Relaxed structures from a DFT study of these cases:
- a Si dangling bond (backed by two Si and one O) with added SH near the interface of HfO2/SiO2 on Si(001)
- a Si dangling bond (backed by two Si and one O) near the interface of HfO2/SiO2 on Si(001)

They can include metastable forms and reference structures, such as a clean host or a free molecule. Learned potentials proposed many of the starting structures, and made any amorphous part.

A periodic cell (H4Hf33O130SSi122), relaxed in HSE06:
290
Lattice="10.8885 0 0 0 10.8885 0 1.0762 -0.3654 37.9438" pbc="T T T"
O 2.895 8.206 0.056
O 2.858 2.701 0.154
O 8.286 8.105 0.212
Si 4.023 3.835 0.294
Si 9.446 9.24 0.275
Si 1.597 1.705 0.407
Si 1.911 6.961 0.407
Si 4.064 9.278 0.392
Si 7.194 6.938 0.493
Si 7.516 1.795 0.581
Si 9.184 3.558 0.631
Si 2.835 0.014 1.572
Si 0.192 8.101 1.569
Si 8.465 -0.007 1.714
Si 5.663 2.758 1.654
Si 2.997 5.412 1.736
Si 5.616 8.142 1.741
Si 8.295 5.36 1.808
Si 0.102 2.719 1.856
Si 4.258 1.342 2.959
Si 9.751 6.763 3.023
Si 1.525 9.498 2.974
Si 7.009 9.54 3.037
Si 1.543 4.112 3.085
Si 4.315 6.765 3.129
Si 9.771 1.26 3.191
Si 6.911 4.076 3.16
Si 5.611 -0.003 4.373
Si 2.916 2.694 4.373
Si 8.337 2.677 4.432
Si 0.196 5.455 4.444
Si 8.373 8.14 4.374
Si 2.894 8.162 4.377
Si 5.624 5.434 4.533
Si 0.251 10.799 4.478
Si 1.591 1.336 5.782
Si 6.966 1.332 5.769
Si 4.234 4.044 5.795
Si 9.716 4.059 5.773
Si 1.553 6.817 5.774
Si 7.033 6.807 5.804
Si 4.268 9.514 5.754
Si 9.722 9.468 5.784
Si 8.35 -0.03 7.099
Si 5.624 2.698 7.128
Si 11.088 2.697 7.122
Si 2.895 5.442 7.122
Si 5.642 8.165 7.131
Si 2.937 -0.013 7.152
Si 8.375 5.421 7.155
Si 11.078 8.13 7.153
Si 9.701 1.333 8.464
Si 4.3 1.351 8.513
Si 1.546 4.088 8.479
Si 6.983 4.054 8.487
Si 4.276 6.781 8.481
Si 9.728 6.78 8.526
Si 1.554 9.499 8.487
Si 7.014 9.521 8.49
Si 11.042 -0.048 9.814
Si 8.334 2.681 9.839
Si 2.941 2.76 9.822
Si 5.633 5.42 9.846
Si 2.936 8.154 9.844
Si 5.682 -0.001 9.855
Si 11.085 5.417 9.871
Si 8.353 8.152 9.863
Si 1.547 1.355 11.056
Si 9.67 4.06 11.18
Si 1.571 6.797 11.204
Si 6.973 6.791 11.205
Si 4.341 9.511 11.183
Si 7.013 1.335 11.273
Si 4.302 4.082 11.257
Si 9.692 9.513 11.251
Si 2.955 0.064 12.384
Si 11.047 2.631 12.414
Si 5.664 2.708 12.64
Si 8.325 5.44 12.556
Si 2.955 5.496 12.588
Si 5.668 8.158 12.615
Si 11.097 8.152 12.561
Si 8.318 -0.063 12.679
Si 1.517 4.02 13.685
Si 1.657 9.586 13.727
Si 4.266 1.292 13.912
Si 9.771 1.302 13.909
Si 9.717 6.796 13.911
Si 6.999 4.102 14.008
Si 4.243 6.9 14.034
Si 6.992 9.456 14.134
Si 2.611 2.502 15.045
Si 10.922 5.16 15.042
Si 0.549 0.168 15.142
Si 8.712 2.948 15.166
Si 3.271 8.759 15.2
Si 5.086 10.379 15.212
Si 5.844 5.75 15.296
Si 8.233 7.828 15.446
O 1.554 1.377 15.576
O 9.827 4.065 15.639
O 7.053 6.748 15.743
H 0.818 5.781 16.13
O 3.03 3.32 16.384
O 8.164 2.181 16.5
O 11.2 10.24 16.546
H 5.363 -0.082 16.613
O 5.111 5.395 16.706
O 2.492 8.653 16.672
O 8.905 8.086 16.931
Si 1.286 9.361 17.519
Si 2.575 3.381 17.934
O 6.468 3.544 17.88
Si 7.854 2.718 17.993
O 10.033 5.921 17.979
O 1.06 3.988 18.066
Si 5.306 4.64 18.11
Si 9.787 7.509 18.177
O 11.224 8.247 18.201
O 2.653 1.9 18.547
O 9.215 3.484 18.471
O 3.818 4.201 18.609
Si 10.492 4.501 18.631
O 1.959 10.263 18.681
O 7.454 1.511 18.962
O 5.933 5.562 19.285
Si 2.055 0.765 19.509
O 9.019 7.758 19.613
O 11.442 1.271 19.882
O 6.656 10.089 19.972
Si 7.524 0.558 20.249
O 10.703 4.739 20.203
O 9.117 0.268 20.443
Si 6.373 5.197 20.802
O 2.922 0.607 20.856
Si 10.381 1.042 21.051
O 7.813 4.546 21.086
Si 9.196 7.998 21.21
Hf 5.99 8.811 21.297
O 5.268 4.177 21.439
O 6.367 6.673 21.494
O 7.065 1.222 21.638
O 10.355 8.957 21.603
O 3.242 5.782 21.67
Hf 9.706 4.478 21.82
O 10.027 2.427 21.891
O 4.144 8.25 21.872
O 7.849 8.568 22.027
O 9.311 6.587 22.058
O 2.844 3.172 22.173
Si 3.879 4.392 22.197
O 1.552 7.725 22.151
O 11.032 0.293 22.333
Si 3.012 7.212 22.37
O 5.41 10.276 22.578
Hf 3.13 1.058 22.769
O 11.269 4.822 23.145
Hf 0.693 9.255 23.125
Hf 7.573 6.653 23.318
O 2.589 9.982 23.278
Hf 6.573 0.866 23.527
O 4.884 1.955 23.572
O 1.579 1.839 23.716
O 6.464 5.031 23.825
Hf 10.431 1.564 23.948
O 3.833 4.625 23.85
O 8.848 4.886 23.941
O 8.401 2.005 24.002
O 3.345 7.237 24.042
O 5.875 7.63 24.036
Hf 4.438 9.217 24.127
Hf 1.836 3.85 24.174
Hf 10.418 6.054 24.725
O 11.455 7.851 24.658
O 10.636 10.634 24.734
O 8.72 7.459 24.777
O 6.214 10.175 24.897
Hf 7.492 3.629 25.014
Hf 5.038 5.941 24.989
O 3.708 0.35 25.068
O 11.001 3.083 25.258
O 1.37 5.506 25.45
O 6.569 1.7 25.526
Hf 4.532 2.209 25.705
O 2.708 3.027 25.889
O 5.578 4.03 25.932
Hf 2.15 7.338 26.007
O 3.704 8.794 26.025
O 6.692 6.293 26.329
O 3.749 6.05 26.505
O 8.606 9.788 26.519
O 9.784 6.02 26.602
Hf 6.822 -0.225 26.758
Hf 8.298 7.602 26.78
Hf 10.526 10.448 26.789
O 1.457 0.793 26.86
O 7.981 3.777 26.908
O 1.28 9.143 26.872
Hf 3.019 10.49 26.913
O 9.93 1.476 27.045
Hf 0.937 2.732 27.16
O 4.69 0.92 27.348
O 6.505 8.846 27.572
Hf 6.509 4.942 27.898
O 9.975 7.957 28.016
O 1.935 6.92 28.062
O 7.259 1.162 28.183
O 10.385 3.937 28.198
O 2.243 3.81 28.316
Hf 8.871 2.522 28.377
O 4.908 3.704 28.475
Hf 3.378 5.495 28.489
O 8.026 6.197 28.544
Hf 9.959 5.883 28.743
O 5.216 6.424 28.847
O 2.78 9.729 28.875
O 10.625 10.349 28.869
Hf 0.834 8.533 28.975
Hf 5.594 1.901 29.205
O 0.929 1.892 29.357
O 7.3 3.49 29.408
Hf 5.769 8.359 29.405
O 5.402 10.507 29.654
O 3.731 1.528 29.901
O 11.066 6.964 30.11
Hf 2.363 2.998 30.198
O 9.273 1.896 30.263
O 2.894 5.139 30.371
O 7.382 8.245 30.386
Hf 3.606 10.383 30.531
Hf 10.899 0.511 30.578
O 9.549 4.673 30.754
O 4.426 8.511 30.921
O 0.919 9.383 30.882
O 5.861 2.513 31.246
Hf 7.933 3.269 31.394
O 1.95 0.868 31.605
O 1.075 3.713 31.656
O 3.522 3.419 32.05
Si 10.597 4.523 31.963
Si 7.725 8.434 31.951
O 7.073 4.945 32.084
Hf 11.174 7.892 32.144
O 9.187 7.874 32.197
O 9.892 0.121 32.273
O 2.415 7.247 32.276
O 7.481 9.977 32.34
Si 4.833 2.624 32.511
Hf 2.532 5.22 32.453
O 7.832 1.738 32.631
O 11.258 5.841 32.603
O 3.215 9.865 32.715
O 6.527 7.61 32.769
Si 8.428 0.279 32.926
O 4.25 1.149 32.882
Si 2.745 0.5 32.997
O 4.741 5.985 32.959
Hf 4.066 7.986 33.002
O 9.8 3.62 33.081
Si 6.39 5.963 33.101
O 5.423 3.34 33.85
O 11.186 8.723 33.946
O 1.919 0.809 34.31
O 2.433 5.212 34.414
O 7.2 5.841 34.51
O 8.296 0.118 34.552
Si 10.019 3.477 34.737
O 3.404 7.614 34.845
O 11.533 2.914 35.096
O 3.498 2.536 35.344
O 8.826 2.554 35.268
O 9.662 4.946 35.284
O 9.248 7.48 35.263
Si 5.117 2.822 35.38
Si 2.427 6.447 35.45
Si 10.748 8.14 35.374
O 6.243 1.639 35.517
Si 1.966 1.968 35.45
Si 8.488 6.069 35.481
Si 7.844 1.3 35.553
O 11.814 6.983 35.736
S 5.918 9.266 36.376
O 5.414 3.813 36.642
O 10.797 9.205 36.631
H 7.062 9.832 36.791
O 1.864 1.262 36.904
O 2.822 5.853 36.915
O 7.876 5.956 36.979
O 8.186 0.82 37.051
H 10.724 3.612 37.238
